Computed values

- Al3 N4 Sc1 (Pm3̄m, #221), neutral N-site vacancy (VN) (next to 6 Al), calculated in a cell of 32 atoms: r²SCAN mean outward shift of the defect site's first shell of neighbours 0.067 Å, largest shift of a host atom 0.067 Å
- As3 Ca2 Cs1 Rb4 (I4/mmm, #139): PBE (remark: doubtful) shear modulus (Hill average) 10.91 GPa, Young's modulus (Hill average) 27.25 GPa, elastic constant C11 34.58 GPa, elastic constant C12 15.87 GPa, elastic constant C13 8.06 GPa, elastic constant C33 31.23 GPa